Computed values

amorphous InGaZnO₄ quenched at 270 K/ps, O atom (bonded to 1 In, 1 Ga and 2 Zn; 3.05 Å from the defect) at an O vacancy holding one H (charge +1; as H on metal; the missing O was bonded to 2 In and 2 Zn; nearest metals Zn at 2.0 Å, Zn at 2.0 Å, In at 2.1 Å, Zn at 3.2 Å and Ga at 3.3 Å) / r2SCAN meta-GGA (remark: not checked against measurements; a learned potential made the glass; includes a lasting rearrangement of the glass; without the cell's charged background, about 0.2 eV higher per unit of positive charge; with the core hole its sign may differ) / initial-state O 1s binding-energy shift (relative to its element's mean in the defect-free film) 0.05 eV / initial-state O 1s binding-energy shift (relative to the same atom without the defect) 0.01 eV